Simulation summary

With RPBE on rescaled rev-vdW-DF2 geometries, we obtain for outward F diffusion at the Si-terminated h-MoSi₂(10-11) surface (F adlayer at 5.6 at./nm² (4 at./cell), only the most weakly held atom starting below the surface, from its energetically preferred site within a depth of 2.15 Å to its preferred surface site) (remark: not checked against measurements; metastable, as a structure with a displaced host atom lies lower; the saddle leads to a state with another adatom moved; not the effective barrier, as the route passes a lower minimum that would trap the atom) a saddle-point energy relative to the initial site, ZPE not included of 0.18 eV.